Computed values

Ba$_2$Ca$_2$TiRuO$_8$ (Amm2); DFT (PBE); avg. distance from Ti to its 6 NNs: 1.982 Å
Hf2Zr3TiC2N4 (Amm2); DFT (PBE); avg. distance from Ti to its 6 NNs: 2.268 Å
HfTi$_2$VO$_8$ (P2); DFT (PBEsol); avg. distance from Ti to its 6 NNs: 1.959 Å; avg. distance from Hf to its 6 NNs: 2.046 Å
WHfTi$_2$O$_8$ (P2); DFT (PBEsol); avg. distance from Ti to its 6 NNs: 1.986 Å; avg. distance from Hf to its 6 NNs: 2.062 Å
Sn$_2$TiSiO$_8$ (Immm); DFT (PBE); avg. distance from Ti to its 6 NNs: 1.990 Å
Zr$_5$TiV$_2$C$_4$N$_4$ (P2/m); DFT (PBE); avg. distance from Ti to its 6 NNs: 2.204 Å; avg. distance from Zr to its 6 NNs: 2.286 Å
Te$_4$TiGeO$_{12}$ (P-1); DFT (PBEsol); avg. distance from Ti to its 6 NNs: 1.953 Å
HfTiO4 (P2/c); DFT (PBE); avg. distance from Ti to its 6 NNs: 1.987 Å
ZrTi2VC2N2 (P2/m); DFT (PBE); avg. distance from Ti to its 6 NNs: 2.169 Å; avg. distance from Zr to its 6 NNs: 2.242 Å
TiMnIr$_2$Br$_{12}$ (C2); rev-vdW-DF2; avg. distance from Ti to its 6 NNs: 2.529 Å; avg. distance from Mn to its 6 NNs: 2.633 Å
Hf$_2$ZrTiCl$_{16}$ (P1); PBE+D3(BJ); avg. distance from Ti to its 6 NNs: 2.383 Å
Zr$_2$TiN$_3$ (Immm); DFT (PBE); avg. distance from Ti to its 6 NNs: 2.220 Å